Within r2SCAN+rVV10, BiCdInS4 (Imma) is found to have a formation energy of -0.65 eV per atom.
Li4BeI6 (Cc) was studied in r2SCAN+rVV10, where its mean Bader basin volume (Li) equals 4.4 Å³, its mean Bader basin volume (Be) equals 2.5 Å³ and its mean Bader basin volume (I) equals 54.7 Å³.